Computed values

Within r2SCAN, monoclinic B$_{3}$Ca$_{4}$HoO$_{10}$ (#8) is found to have a single-axis rms displacement u$_{rms}$ (Ca, 298 K) of 0.096 Å, a single-axis rms displacement u$_{rms}$ (Ho, 298 K) of 0.080 Å, a single-axis rms displacement u$_{rms}$ (B, 298 K) of 0.082 Å and a single-axis rms displacement u$_{rms}$ (O, 298 K) of 0.109 Å.

rhombohedral bismuth scandium oxide (BiSc$_{6}$O$_{12}$) (#148) was studied in r2SCAN, where its single-axis rms displacement u$_{rms}$ (Bi, 298 K) equals 0.060 Å, its single-axis rms displacement u$_{rms}$ (Sc, 298 K) equals 0.078 Å and its single-axis rms displacement u$_{rms}$ (O, 298 K) equals 0.090 Å.

Within r2SCAN+U, orthorhombic strontium iron platinum oxide (Sr$_{4}$FePtO$_{8}$) (#65) is found to have a single-axis rms displacement u$_{rms}$ (Sr, 298 K) of 0.082 Å, a single-axis rms displacement u$_{rms}$ (Fe, 298 K) of 0.062 Å, a single-axis rms displacement u$_{rms}$ (Pt, 298 K) of 0.052 Å and a single-axis rms displacement u$_{rms}$ (O, 298 K) of 0.099 Å.

monoclinic Ba$_{2}$S$_{7}$Si$_{2}$Zn (#15) was studied in r2SCAN+rVV10, where its single-axis rms displacement u$_{rms}$ (Ba, 298 K) equals 0.116 Å, its single-axis rms displacement u$_{rms}$ (Zn, 298 K) equals 0.108 Å, its single-axis rms displacement u$_{rms}$ (Si, 298 K) equals 0.095 Å and its single-axis rms displacement u$_{rms}$ (S, 298 K) equals 0.111 Å.

Within r2SCAN+U, O3-NaCrO2 (R-3m) is found to have a single-axis rms displacement u$_{rms}$ (Na, 298 K) of 0.085 Å, a single-axis rms displacement u$_{rms}$ (Cr, 298 K) of 0.055 Å and a single-axis rms displacement u$_{rms}$ (O, 298 K) of 0.065 Å.

monoclinic barium lanthanum tungsten oxide (Ba$_{2}$LaWO$_{6}$) (#12) was studied in r2SCAN+U, where its single-axis rms displacement u$_{rms}$ (Ba, 298 K) equals 0.105 Å, its single-axis rms displacement u$_{rms}$ (La, 298 K) equals 0.079 Å, its single-axis rms displacement u$_{rms}$ (W, 298 K) equals 0.068 Å and its single-axis rms displacement u$_{rms}$ (O, 298 K) equals 0.121 Å.

tetragonal hafnium tantalum vanadium oxide (HfTaVO$_{6}$) (#102) was studied in r2SCAN+U, where its single-axis rms displacement u$_{rms}$ (Hf, 298 K) equals 0.063 Å, its single-axis rms displacement u$_{rms}$ (Ta, 298 K) equals 0.060 Å, its single-axis rms displacement u$_{rms}$ (V, 298 K) equals 0.060 Å and its single-axis rms displacement u$_{rms}$ (O, 298 K) equals 0.076 Å.

hexagonal SmNiIn intermetallic (#189) was studied in r2SCAN, where its single-axis rms displacement u$_{rms}$ (Sm, 298 K) equals 0.093 Å, its single-axis rms displacement u$_{rms}$ (Ni, 298 K) equals 0.103 Å and its single-axis rms displacement u$_{rms}$ (In, 298 K) equals 0.092 Å.

Within r2SCAN, rhombohedral W$_{7}$Mo intermetallic (#166) is found to have a single-axis rms displacement u$_{rms}$ (W, 298 K) of 0.046 Å and a single-axis rms displacement u$_{rms}$ (Mo, 298 K) of 0.048 Å.

Sr3Ga3TaSi2O14 (P321) was studied in r2SCAN, where its single-axis rms displacement u$_{rms}$ (Sr, 298 K) equals 0.087 Å, its single-axis rms displacement u$_{rms}$ (Ga, 298 K) equals 0.073 Å, its single-axis rms displacement u$_{rms}$ (Ta, 298 K) equals 0.068 Å, its single-axis rms displacement u$_{rms}$ (Si, 298 K) equals 0.072 Å and its single-axis rms displacement u$_{rms}$ (O, 298 K) equals 0.096 Å.

Within r2SCAN, ZnPtIrO6 (P-31c) is found to have a single-axis rms displacement u$_{rms}$ (Zn, 298 K) of 0.089 Å, a single-axis rms displacement u$_{rms}$ (Pt, 298 K) of 0.061 Å, a single-axis rms displacement u$_{rms}$ (Ir, 298 K) of 0.061 Å and a single-axis rms displacement u$_{rms}$ (O, 298 K) of 0.079 Å.

Within r2SCAN+U, monoclinic calcium aluminum tungsten oxide (Ca$_{2}$AlWO$_{6}$) (#14) is found to have a single-axis rms displacement u$_{rms}$ (Ca, 298 K) of 0.081 Å, a single-axis rms displacement u$_{rms}$ (Al, 298 K) of 0.060 Å, a single-axis rms displacement u$_{rms}$ (W, 298 K) of 0.051 Å and a single-axis rms displacement u$_{rms}$ (O, 298 K) of 0.076 Å.